{"formula": "ordered Mg0.5Zn0.5S0.25Te0.75", "sg": "#25", "case": "+3% uniaxial deformation along [100]", "xc": "PBEsol+U", "atomic volume [Å³ per atom]": 27.8}